Within r2SCAN meta-GGA, monoclinic Y<sub>4</sub>Ag<sub>3</sub>In<sub>2</sub> (No. 12) is found to have a resistivity–mean free path product along the worst axis of 33.3 ×10⁻¹⁶ Ω m². Within r2SCAN meta-GGA, tetragonal Pd<sub>4</sub>PtSb<sub>2</sub> (No. 123) is found to have a resistivity–mean free path product along the worst axis of 13.0 ×10⁻¹⁶ Ω m². Within r2SCAN meta-GGA, monoclinic NiPt<sub>3</sub>Si<sub>4</sub> (No. 11) is found to have a resistivity–mean free path product along the worst axis of 24.6 ×10⁻¹⁶ Ω m². Mg8IrAg2 (C2/m) was studied in r2SCAN meta-GGA, where its resistivity–mean free path product along the worst axis equals 19.8 ×10⁻¹⁶ Ω m². tetragonal Ba<sub>2</sub>PtSbN (No. 123) was studied in r²SCAN+rVV10, where its resistivity–mean free path product along the worst axis equals 589 ×10⁻¹⁶ Ω m². tetragonal MgNiCu<sub>2</sub> (No. 123) was studied in r2SCAN meta-GGA, where its resistivity–mean free path product along the worst axis equals 20.9 ×10⁻¹⁶ Ω m². Within r2SCAN meta-GGA, tetragonal La<sub>2</sub>Rh<sub>4</sub>ZnAs<sub>3</sub> (No. 115) is found to have a resistivity–mean free path product along the worst axis of 57.1 ×10⁻¹⁶ Ω m². Within r2SCAN meta-GGA, Zr5Al3N (P63/mcm) is found to have a resistivity–mean free path product along the worst axis of 42.4 ×10⁻¹⁶ Ω m². Within r2SCAN meta-GGA, ErNi5Si3 (Pnma, orthorhombic) is found to have a resistivity–mean free path product along the worst axis of 37.4 ×10⁻¹⁶ Ω m². Within r²SCAN+rVV10, tetragonal Ca<sub>8</sub>Sb<sub>5</sub>Te (No. 82) is found to have a resistivity–mean free path product along the worst axis of 53.4 ×10⁻¹⁶ Ω m². tetragonal Cu<sub>5</sub>SeS<sub>2</sub> (No. 139) was studied in r²SCAN+rVV10, where its resistivity–mean free path product along the worst axis equals 57.5 ×10⁻¹⁶ Ω m². monoclinic Ni<sub>3</sub>CoTe<sub>8</sub> (No. 12) was studied in r²SCAN+rVV10, where its resistivity–mean free path product along the worst axis equals 25.3 ×10⁻¹⁶ Ω m².